Compound & Symmetry & System & Theory & Remark & Result \\
\hline
PtAgCu3 & I4mm & - & HISS & - & D(E) averaged from about 0.4 eV below to about 0.4 eV above EF 0.277 states/eV per atom \\
Ag4Pt5 & I4/mmm & - & hybrid DFT (HSE06) & - & theoretical bandgap energy 0.00 eV \\
W3GaAl3Ge2 & C2 & neutral C interstitial, 27-atom cell, from the pure elements & hybrid DFT (HSE06) & doubtful: it includes the strain energy of another functional's geometry & formation enthalpy 2.33 eV \\
Ge3Ti4W & I4/mcm & - & hybrid DFT (HSE06) & - & theoretical bandgap energy 0.00 eV \\
Co5InAl4 & P4/mmm & (101) surface, 11.1 Å film & DFT-PBEsol & - & theoretical bandgap energy 0.00 eV \\
CHf2N2Zr & Immm & - & DFT-PBEsol & - & volume 11.8 Å³/atom \\
CaLaAuCu & F-43m & neutral La-on-Au antisite, 32-atom cell, from the pure elements & PET-OMAD-S (machine-learned potential) & - & formation enthalpy 1.87 eV \\
Hf3In6Rh4Sc3 & Amm2 & - & r2SCAN+rVV10 & doubtful: it includes the strain energy of another functional's geometry & ΔHf -0.72 eV per atom \\
CNTa2 & Cmc21 & - & vdW-DF3-opt2 & - & D(E) averaged from about 0.2 eV below to about 0.2 eV above EF 0.518 states/eV per atom \\
Y2Nb2C3 & C2/m & (001) surface, 10.9 Å film & DFT (r2SCAN) & - & vacuum work function 3.70 eV \\
AsB6P3Sb2 & Cm & neutral As self-interstitial, 36-atom cell, μi = μi(pure element) & r2SCAN+SOC & - & formation enthalpy 6.44 eV \\
MnFe2F8 & I-42m & (101) surface, 13.0 Å film & CHGNet 0.3.0 (machine-learned potential) & not the ground state & E_surf 0.42 J/m2 \\
BInIr3 & R-3m & In-site Mg, site fraction 1/7 & hybrid DFT (HSE06) & doubtful: it includes the strain energy of another functional's geometry & substitution energy -1.01 eV \\
Ag3ZnAl6 & P-3m1 & neutral Al vacancy (site 1 of 3), 40-atom cell, from the pure elements & PET-OMat-S (machine-learned potential) & - & formation enthalpy 0.70 eV \\
Ni2SSe2Sn & C2/m & - & DFT-PBEsol & - & bulk modulus B 70 GPa \\
Ni2O7P2 & C2/m & (110) face, d_slab = 5.0 Å & BEEF-vdW & not the ground state & maximum atom-resolved spin moment 1.611 Bohr magnetons \\